First-principles data

At the DFT-r2SCAN level, tetragonal TiVH4 (P4/mmm) shows an interband ε2 (0.5 eV) of 19, an interband ε2 (0.75 eV) of 26, an interband ε2 (1 eV) of 26, an interband ε2 (1.25 eV) of 26, an interband ε2 (1.5 eV) of 26 and an interband ε2 (2 eV) of 17. According to DFT-r2SCAN, tetragonal Mg3MnAu4 (P4/mmm) has an interband ε2 (0.5 eV) of 80, an interband ε2 (0.75 eV) of 52, an interband ε2 (1 eV) of 32, an interband ε2 (1.25 eV) of 23, an interband ε2 (1.5 eV) of 19 and an interband ε2 (2 eV) of 12.